a free-standing (111) film of 6 cation layers cut from polar orthorhombic (Pca21) ZrO2, polar axis c, with 1 × (OH⁻ added on the positive face and H⁺ added on the negative face), doped with 2 N for O and 1 O vacancy per 46 Å² cell, dopants in the outermost cation layer at the polarization's negative face
functional: LDA on r2SCAN+rVV10 geometries
remark: not checked against measurements; includes a lasting rearrangement of the host
N solution energy E_sol (NH3 as source, H2O as by-product): 2.414 eV per N

a free-standing (001) film of 6 cation layers cut from polar orthorhombic (Pca21) HfO2, polar axis c, 1×2 cell, with 2 × (OH⁻ added on the positive face and H⁺ added on the negative face), doped with 2 N for O and 1 O vacancy per 52 Å² cell, dopants in the outermost cation layer at the polarization's negative face
functional: one-shot HSE06 on r2SCAN+rVV10 orbitals and geometries
remark: not checked against measurements
N solution energy E_sol (NH3 as source, H2O as by-product): 1.768 eV per N

a free-standing (100) film of 6 cation layers cut from β (C2/m) Ga2O3, indexed on a 12.2 × 3.0 × 5.8 Å cell, 2×1 cell, bare, doped with 2 N for O and 1 O vacancy per 35 Å² cell, dopants in the outermost cation layer
functional: r2SCAN on r2SCAN+rVV10 geometries
remark: not checked against measurements
N solution energy E_sol (NH3 as source, H2O as by-product): 2.304 eV per N
doping-induced change in the vacuum level difference (dopant-side surface minus opposite surface): 0.77 eV